Computed values

[PBE0-D3(BJ)//ωB97X-D3(BJ)] the gas-phase dissociative ionization e⁻ + Ru(vtms)(CO)3 → Ru(CO)3⁺ + SiMe3(vinyl) + 2 e⁻, vtms: vinyltrimethylsilane (remark: not checked against measurements): thermochemical reaction threshold ΔE(0 K) = 9.22 eV
[CCSD(T)//ωB97X-D3(BJ)] dissociative electron attachment to gas-phase ZrCl4(C2H4) yielding ZrCl3(C2H4)⁻ + Cl (remark: not checked against measurements): thermochemical reaction threshold ΔE(0 K) = 1.49 eV
[B2GP-PLYP-D3(BJ)//ωB97X-D3(BJ)] the gas-phase dissociative ionization e⁻ + NbF5(NHMe2) → NbF5⁺ + HNMe2 + 2 e⁻ (remark: not checked against measurements): thermochemical reaction threshold ΔE(0 K) = 14.68 eV
[CCSD(T)//ωB97X-D3(BJ)] gas-phase dissociative electron attachment e⁻ + SnMe2(CF3) → SnMe(CF3) + CH3⁻ (remark: not checked against measurements): thermochemical reaction threshold ΔE(0 K) = 1.52 eV
[B2GP-PLYP-D3(BJ)//ωB97X-D3(BJ)] gas-phase dissociative ionization e⁻ + V(O)Et3 → V(O)Et2 + C2H5⁺ + 2 e⁻ (remark: not checked against measurements): thermochemical reaction threshold ΔE(0 K) = 10.47 eV
[PBE0-D3(BJ)//ωB97X-D3(BJ)] gas-phase dissociative electron attachment e⁻ + Hf(SiCl3)(NMe2)3 → Hf(NMe2)3⁻ + SiCl3 (remark: not checked against measurements): thermochemical reaction threshold ΔE(0 K) = 3.39 eV
[r2SCAN-D4//ωB97X-D3(BJ)] the gas-phase dissociative ionization e⁻ + TiCl4(py) → TiCl4⁺ + pyridine + 2 e⁻, py: pyridine (remark: not checked against measurements): thermochemical reaction threshold ΔE(0 K) = 11.76 eV
[CCSD(T)//ωB97X-D3(BJ)] the gas-phase ion-pair formation e⁻ + VH(NHMe)3 → VH(NHMe)2⁻ + NHMe⁺ (rearranged) + e⁻ (remark: not checked against measurements; some of this molecule's thresholds have a large triples correction): thermochemical reaction threshold ΔE(0 K) = 8.74 eV
[B2GP-PLYP-D3(BJ)//ωB97X-D3(BJ)] gas-phase ion-pair formation e⁻ + ZrCl3(hmds) → ZrCl3⁻ + hmds⁺ (rearranged) + e⁻, hmds: bis(trimethylsilyl)amido (remark: not checked against measurements; a ground state's spin is unsure; spin-contaminated): thermochemical reaction threshold ΔE(0 K) = 9.17 eV
[r2SCAN-D4//ωB97X-D3(BJ)] gas-phase dissociative electron attachment e⁻ + GeMe3(dmp) → GeMe2(dmp) + CH3⁻, dmp: 3-dimethylaminopropyl (remark: not checked against measurements): thermochemical reaction threshold ΔE(0 K) = 3.23 eV
[ωB97M-V//ωB97X-D3(BJ)] gas-phase dissociative electron attachment e⁻ + SeH(NHtBu) → SeH⁻ + NHtBu (remark: not checked against measurements): thermochemical reaction threshold ΔE(0 K) = 0.13 eV
[ωB97M-V//ωB97X-D3(BJ)] the gas-phase dissociative ionization e⁻ + SiF(NMe2)2 → SiF(NMe2) + NMe2⁺ (rearranged) + 2 e⁻ (remark: not checked against measurements): thermochemical reaction threshold ΔE(0 K) = 7.48 eV
[CCSD(T)//ωB97X-D3(BJ)] gas-phase dissociative ionization e⁻ + GaMe(NHtBu) → GaMe⁺ + NHtBu + 2 e⁻ (remark: not checked against measurements): thermochemical reaction threshold ΔE(0 K) = 9.80 eV
[CCSD(T)//ωB97X-D3(BJ)] the gas-phase dissociative ionization e⁻ + GaF3(OMe2) → GaF3⁺ + Me2O + 2 e⁻ (remark: not checked against measurements): thermochemical reaction threshold ΔE(0 K) = 15.55 eV
[ωB97M-V//ωB97X-D3(BJ)] gas-phase dissociative ionization e⁻ + IrCp(CO)(thf) → Ir(CO)(thf)⁺ + Cp + 2 e⁻, thf: tetrahydrofuran (remark: not checked against measurements): thermochemical reaction threshold ΔE(0 K) = 9.98 eV
[CCSD(T)//ωB97X-D3(BJ)] H-loss channel giving CF3CF2CHCH⁻ in DEA to gaseous C2F5CH=CH2, parent molecule: 3,3,4,4,4-pentafluoro-1-butene (remark: not checked against measurements): thermochemical reaction threshold ΔE(0 K) = 3.03 eV
[ωB97M-V//ωB97X-D3(BJ)] gas-phase dissociative ionization e⁻ + AsMe2(SiMe3) → AsMe2 + SiMe3⁺ + 2 e⁻ (remark: not checked against measurements): thermochemical reaction threshold ΔE(0 K) = 8.92 eV
[PBE0-D3(BJ)//ωB97X-D3(BJ)] gas-phase ion-pair formation e⁻ + CuF(hfac) → CuF⁺ + hfac⁻ + e⁻, hfac: hexafluoroacetylacetonato (remark: not checked against measurements): thermochemical reaction threshold ΔE(0 K) = 9.68 eV
[ωB97M-V//ωB97X-D3(BJ)] the gas-phase ion-pair formation e⁻ + Pd(NH2)(hfac) → Pd(NH2)⁺ + hfac⁻ + e⁻, hfac: hexafluoroacetylacetonato (remark: not checked against measurements): thermochemical reaction threshold ΔE(0 K) = 6.79 eV
[r2SCAN-D4//ωB97X-D3(BJ)] gas-phase electron-impact loss of the hmds ligand as a rearranged cation from MoCl5(hmds), leaving neutral MoCl5 with 2 e⁻ in the final state, hmds: bis(trimethylsilyl)amido (remark: not checked against measurements): thermochemical reaction threshold ΔE(0 K) = 7.19 eV
[PBE0-D3(BJ)//ωB97X-D3(BJ)] gas-phase dissociative electron attachment e⁻ + LaH(iPr)2 → LaH(iPr) + iPr⁻ (remark: not checked against measurements): thermochemical reaction threshold ΔE(0 K) = 2.81 eV
[r2SCAN-D4//ωB97X-D3(BJ)] gas-phase ion-pair formation e⁻ + PtCl2(cod) → PtCl(cod)⁺ + Cl⁻ + e⁻, cod: 1,5-cyclooctadiene (remark: not checked against measurements): thermochemical reaction threshold ΔE(0 K) = 6.80 eV
[CCSD(T)//ωB97X-D3(BJ)] gas-phase dissociative electron attachment e⁻ + Pd(allyl)2 → Pd(allyl) + allyl⁻ (remark: not checked against measurements): thermochemical reaction threshold ΔE(0 K) = 2.79 eV
[B2GP-PLYP-D3(BJ)//ωB97X-D3(BJ)] the gas-phase dissociative electron attachment e⁻ + Co(acac)(C2H4) → Co(C2H4)⁻ + acac, acac: acetylacetonato (remark: not checked against measurements; spin-contaminated; a ground state's spin is unsure): thermochemical reaction threshold ΔE(0 K) = 4.49 eV
[ωB97M-V//ωB97X-D3(BJ)] the gas-phase dissociative electron attachment e⁻ + WCl5(NHtBu) → WCl5 + NHtBu⁻ (remark: not checked against measurements): thermochemical reaction threshold ΔE(0 K) = 1.26 eV
[ωB97M-V//ωB97X-D3(BJ)] gas-phase dissociative ionization e⁻ + Hf(iPr)(NMe2)3 → Hf(iPr)(NMe2)2 + NMe2⁺ (rearranged) + 2 e⁻ (remark: not checked against measurements): thermochemical reaction threshold ΔE(0 K) = 10.08 eV
[PBE0-D3(BJ)//ωB97X-D3(BJ)] gas-phase dissociative ionization e⁻ + V(tBu)Cl3 → V(tBu)Cl2⁺ + Cl + 2 e⁻ (remark: not checked against measurements): thermochemical reaction threshold ΔE(0 K) = 11.22 eV
[r2SCAN-D4//ωB97X-D3(BJ)] gas-phase dissociative ionization e⁻ + TeH(NEt2) → Te(NEt2) + H⁺ + 2 e⁻ (remark: not checked against measurements): thermochemical reaction threshold ΔE(0 K) = 15.99 eV
[B2GP-PLYP-D3(BJ)//ωB97X-D3(BJ)] gas-phase dissociative electron attachment e⁻ + VEt4 → VEt3 + C2H5⁻ (remark: not checked against measurements): thermochemical reaction threshold ΔE(0 K) = 2.51 eV
[CCSD(T)//ωB97X-D3(BJ)] electron-impact ion-pair formation from gas-phase FeH(CO)3 giving Fe(CO)3⁺ and H⁻ (remark: not checked against measurements; a large triples correction): thermochemical reaction threshold ΔE(0 K) = 9.15 eV
[B2GP-PLYP-D3(BJ)//ωB97X-D3(BJ)] gas-phase dissociative electron attachment e⁻ + Co(CO)2(NO)(thf) → Co(CO)2(thf)⁻ (as loosely held pieces) + NO, thf: tetrahydrofuran (remark: not checked against measurements; a ground state's spin is unsure; spin-contaminated): thermochemical reaction threshold ΔE(0 K) = 1.50 eV
[CCSD(T)//ωB97X-D3(BJ)] gas-phase dissociative ionization e⁻ + Ta(NtBu)Cl → TaCl⁺ + NtBu + 2 e⁻ (remark: not checked against measurements): thermochemical reaction threshold ΔE(0 K) = 13.60 eV